* MoCuAl2 (P4/mmm): HISS net spin moment 0.19 μ_B/atom
* MnPd₅ (P6̄2m): HSE06 (remark: not the ground state) net spin moment 0.99 μ_B/atom
* CoIr₃Ni (Cm): r2SCAN net spin moment 0.56 μ_B/atom
* L12 MnNi₃, -1.6% biaxial strain in the (001) plane: optB88-vdW net spin moment 1.16 μ_B/atom; vs expt.: unstrained MnNi3 (Cu3Au type, Pm-3m): saturation moment per atom = 1.1 μB (0 K, ordered state)
* FeAuNi (I4mm): LDA net spin moment 1.11 μ_B/atom
* CrPb₂ (P6₂22): r²SCAN+rVV10 (remark: not the ground state) net spin moment 1.45 μ_B/atom
* cubic MnZrF₆: AM05 net spin moment 0.62 μ_B/atom
* Co₄Al₃Ge (P4/mmm), -3% biaxial strain in the (001) plane, other dimensions held: PBEsol+SOC net spin moment 0.13 μ_B/atom
* Ti6CoCuRh4 (I4/mmm): BEEF-vdW (remark: doubtful) net spin moment 0.11 μ_B/atom
* MgMnCo₂ (P4/mmm), -2.25% biaxial strain in the (001) plane, other dimensions held: r²SCAN+SOC net spin moment 0.97 μ_B/atom
* MnCo4Ga3 (R-3m), -3.6% biaxial strain in the (0001) plane: HSE06 (remark: doubtful: the run may have ended in a false, metastable or unconverged electronic or spin state) net spin moment 1.22 μ_B/atom
* ScNiF6 (R-3): optB86b-vdW net spin moment 0.12 μ_B/atom